First-principles data

When Al2ScYN4 (Pmm2, No. 25) (-3% [100] uniaxial strain) is calculated with hybrid DFT (HSE06), the computed direct band gap is 1.910 eV.